Compound	Case	Method	Remark	Result
thermal atomic layer deposition of Ir on Ir(111) from IrF$_6$ and CH$_3$OH, with IrF$_6$ dosed first	doses: 10 Pa for 2 s then 100 Pa for 10 s, with 5 s purges	a mean-field microkinetic model on rev-vdW-DF2 (worse than guessing on published processes)	this model missed its lab check; whether it grows is reversed if a metal atom can join or leave the film with one halogen; no growth of Ir, with solid C favoured; that may be false, as this functional puts deposition too far uphill	net per-cycle Ir growth at 300 °C 0.00 atoms/nm²; net per-cycle Ir growth at 400 °C 0.00 atoms/nm²
thermal ALD of IrSi on Si-terminated IrSi(011) (axes b < a < c) from Ir(C2H4)2Cp, then Si2Cl6, then H2	doses: 10 Pa for 2 s then 100 Pa for 10 s then 100 Pa for 10 s, with 5 s purges	a mean-field microkinetic model on r²SCAN+rVV10//rev-vdW-DF2 (worse than guessing on published processes)	this model missed its lab check; growth from the precursor alone may be false; the model has no sink for the precursor's carbon, so any that stays limits growth; self-limited growth	net per-cycle Ir growth at 400 °C 0.85 atoms/nm²; net per-cycle Si growth at 400 °C 0.86 atoms/nm²